Simulation summary

## Sn-doped Σ9 (114)[1-10] symmetric tilt grain boundary in bcc Mo, one segregated atom for every 0.84 nm² of boundary
RPBE results
remark: only its sign in r2SCAN was checked against measurements
solute-induced change in the work of separation per solute atom in the Rice-Wang model, lowest-energy site on either fracture surface (negative = embrittling): -1.60 eV

## Al at the Σ5 (210)[001] symmetric tilt grain boundary in fcc Cu, one solute atom per 0.86 nm²
GGA-PBEsol results
remark: only its sign in r2SCAN was checked against measurements
solute-induced change in the work of separation per solute atom in the Rice-Wang model, lowest-energy site on either fracture surface (negative = embrittling): 0.07 eV